First-principles data

tin difluoride (SnF₂) (P3̄m1, trigonal) by r²SCAN+rVV10 -> mean Bader basin volume (Sn) 22.1 Å³, mean Bader basin volume (F) 15.2 Å³